[DFT-r2SCAN] NiRuCu3 (Imm2): calculated E_gap = 0.00 eV
[DFT-r2SCAN] Hf4TiBN4 (I4/m): E_form = -1.77 eV per atom
[DFT-PBEsol] Pt6In (R-3): density of states within about 0.2 eV of the Fermi energy = 0.840 states/eV per atom
[DFT-PBEsol] Mn3Co4Pb (P4/mmm), on the lattice of Mn3Co4Ge: density of states within about 0.2 eV of the Fermi energy = 0.650 states/eV per atom, DOS spin polarization near EF = 89.51 %, maximum spin magnetic moment on a single atom = 2.924 μB
[MACE-MPA-0+D3(BJ) (machine-learned potential)] C5H3Cl2HgI2P (C2/c): bulk elastic modulus = 9 GPa
[DFT-r2SCAN] BeAg2SnS4 (I-42m): Voigt–Reuss–Hill shear modulus = 22.10 GPa, VRH-averaged elastic modulus E = 59.70 GPa, elastic tensor component C11 = 80.19 GPa, elastic tensor component C12 = 59.60 GPa, elastic tensor component C13 = 55.62 GPa
[DFT-r2SCAN] BaNiIrSi2 (I-4m2): calculated E_gap = 0.00 eV
[DFT-HSE06] Pb3Cd2Se2Te3 (Immm): calculated Eg^dir = 1.567 eV
[DFT-HSE06] BaCdBiF (P4/nmm): calculated E_gap = 0.81 eV
[vdW-DF] MnNi6Hg (P4/mmm) (remark: doubtful: it includes the strain energy of another functional's geometry): E_form = 0.08 eV per atom
[DFT-PBEsol] NiZn13 (C2/m): crystal density = 7.874 g/cm^3, nearest-neighbor distance averaged over all atoms = 2.511 Å, length of lattice vector a = 10.60 Å, b lattice parameter = 7.388 Å, c-axis lattice parameter = 4.984 Å, lattice parameter β (conventional cell) = 100.9 deg
[DFT-r2SCAN] B2Al2NP3 (P3m1), +1% uniaxial strain along [11-20]: mean ε_trans = -0.163 %
[DFT (LDA)] Ge4Se3Te (Pm), +0.8% uniaxial strain along [010]: calculated Eg^dir = 0.684 eV
[DFT-PBEsol] Ba2CoZnO2S2 (P3m1), +3.6% biaxial strain in the (0001) plane: magnetic moment per atom = 0.38 μB per atom
[HSEsol] LiFeBr2I2 (C2), +1.5% biaxial strain in the (001) plane: me* = 7.83 mₑ
[PET-OMat-S+D3(BJ) (machine-learned potential)] C10H2Cl2O2S2 (P2_1/c), at 6 GPa (remark: without LO-TO splitting): highest phonon wavenumber at q = 0 (without LO–TO splitting) = 3242 cm⁻¹
[DFT (LDA)] BeZnTe2 (Pm), Pm order with 50% unlike pairs (remark: doubtful: it includes the strain energy of another functional's geometry): relative energy E_rel (reference: Pna21 ordering) = 7.892 meV per atom
[MACE-MPA-0 (machine-learned potential)] Pu (Fddd), +3.6% biaxial strain in the (010) plane, other dimensions held: lowest optical phonon frequency at Γ (imaginary shown as negative) = 117.1 cm⁻¹
[DFT-PBEsol] NaCl-type InTe, +2% uniaxial strain along [110]: density of states within about 0.2 eV of the Fermi energy = 0.464 states/eV per atom, Fermi-surface average of vF = 9.969 10⁵ m/s, strain energy Es = 1.506 meV per atom, applied uniaxial stress (σ > 0 for tension) = 0.823 GPa
[BEEF-vdW] half-Heusler TbPtSb: E_form = -1.11 eV per atom
[SOGGA11] HfTi2Zn3 (P4/mmm): calculated E_gap = 0.00 eV
[DFT-PBEsol] Mg2CrTaN4 (P2/m): E_form = -1.08 eV per atom
[DFT-PBEsol] LuAlO3 (R3m): hole effective mass (harmonic mean over directions) = 0.862 mₑ, median optical transition energy E_med = 8.652 eV
[BEEF-vdW] paramontroseite VO2 (Pnma), -2% uniaxial strain along [001]: density of states within about 0.4 eV of the Fermi energy = 0.510 states/eV per atom, DOS spin polarization near EF = 95.31 %, maximum spin magnetic moment on a single atom = 1.050 μB
[PET-OMAD-S (machine-learned potential)] ZrGeSi2O8 (P3): average volume per atom = 18.8 Å³/atom
[DFT-PBEsol] Ti4AlC2O (P-6m2): lowest optical phonon frequency at Γ (imaginary shown as negative) = 108.6 cm⁻¹
[SCAN+rVV10] Sn3GeC10 (R3m): average volume per atom = 11.1 Å³/atom
[r2SCAN+D3(BJ)] C2Cl4N3P (Cmcm), at 2 GPa: calculated E_gap = 3.79 eV
[DFT-r2SCAN] Cd2LuSbO6 (C2/m), on the lattice of Ca2LuSbO6: nearest-neighbor distance averaged over all atoms = 2.065 Å, average Cd-site bond length (5 nearest neighbors) = 2.362 Å
[DFT-HSE06] MnPt5Sb (P4/mmm) (remark: doubtful: it includes the strain energy of another functional's geometry): E_form = -0.57 eV per atom
[sX-LDA] RhMnNi2Se8 (C2/m) (remark: not the ground state): calculated E_gap = 0.00 eV
[DFT-HSE06] Li2MgSiS4 (I-4), +2% biaxial strain in the (001) plane: calculated E_gap = 4.48 eV